Computed values

Crystal, Space group, Theory, Common logarithm of the number of mobile holes per cubic centimetre at room temperature
ordered Mg0.5Zn0.5Se0.5S0.5, P3m1, "py-sc-fermi, on r²SCAN's energies with HSE06's band edges", 9.4